Calculated properties

One HF molecule in SiO2 in non-crystalline form (one amorphous cell, at its Si7O7 ring bottleneck, nearest atom 2.22 Å from the center in the gas-free matrix, minimum penetrant–matrix distance H–O 1.51 Å) was studied in r²SCAN+rVV10 (remark: a learned potential made the glass; one of the path's saddles is unconfirmed, so the barrier may be too low), where its distance covered in the barrier-crossing hop equals 3.8 Å, its maximum displacement of any glass atom between the initial and final states of the hop equals 0.2 Å, its single-hop migration barrier from the shallower site (coarser settings) equals 0.33 eV and its ETS − E(deeper site) for that single hop at coarser settings equals 0.54 eV.

Within r²SCAN+rVV10, one Kr atom in Si27C18O45H54 model of porous organosilicate glass (SiCOH) with two methyls for every three silicon atoms (at the bottleneck of one simulation cell, centered 2.64 Å from the nearest atom of the unperturbed glass, shortest guest–host contact Kr···H 2.87 Å) (remark: the glass is a bond-switching model; a lower path may be missing; the top is approximate, as no saddle converged) is found to have a distance covered in the barrier-crossing hop of 4.0 Å, a maximum displacement of any glass atom between the initial and final states of the hop of 0.3 Å, a single-hop migration barrier from the shallower site (coarser settings) of 0.03 eV and an ETS − E(deeper site) for that single hop at coarser settings of 0.06 eV.